With r2SCAN+rVV10, we obtain for a free-standing (111) film of 5 cation layers cut from polar orthorhombic (Pca21) Hf0.5Zr0.5O2 (polar axis c, Hf and Zr in alternate planes, with 1 × (NH2⁻ added on the positive face and H⁺ added on the negative face) per 45 Å² cell) (remark: not checked against measurements; sensitive to the arrangement of H; the k-mesh can miss a band edge) an IE (positive polar face) of 6.10 eV, an IE of the P⁻ face of 5.89 eV, an electron affinity (positive polarization face) of 2.09 eV, an electron affinity χ of the negatively poled surface of 1.88 eV and a computed electronic band gap (counting any surface states) of 4.01 eV.
With one-shot HSE06 on r2SCAN+rVV10 orbitals and geometries, we obtain for a vacuum-separated HfO2 (010) slab containing 3 cation planes and constructed from the non-centrosymmetric orthorhombic structure (space group Pca2_1) (bare slab, polar direction along c) (remark: this method missed its lab check; it may have no barrier to the lower form; only metastable; the k-mesh can miss a band edge) a bulk-referenced ionization potential on the side with the higher vacuum level of 8.89 eV and an E_vac − E_VBM(bulk) on the side with the lower vacuum level of 8.66 eV.